According to DFT-r2SCAN, Mg3Zr2 (R-3m) (+3% (0001) biaxial strain) has a cell volume per atom of 24.5 Å³ per atom.

According to DFT-PBEsol, PdFeOTe (P4/nmm) (at 3 GPa) has a cell volume per atom of 15.1 Å³ per atom.

According to DFT-PBEsol, SrMg2Y (Fm-3m) has a cell volume per atom of 30.4 Å³ per atom.

According to MACE-MPA-0+D3(BJ) (machine-learned potential), Cs2NaSbSe4 (I-42m) has a cell volume per atom of 34.2 Å³ per atom.

At the vdW-DF level, pseudocubic Si3P4 (P-43m) (+0.75% (110) biaxial strain) shows a cell volume per atom of 20.2 Å³ per atom.

According to PET-MAD-S 1.6 (machine-learned potential), GaAlP2 (Pmm2) has a cell volume per atom of 20.4 Å³ per atom.

According to vdW-DF3-opt1, BaMgS2 (Pmmn) has a cell volume per atom of 24.9 Å³ per atom.

At the DFT-r2SCAN level, In5N4P (R3m) (10 GPa) shows a cell volume per atom of 16.1 Å³ per atom.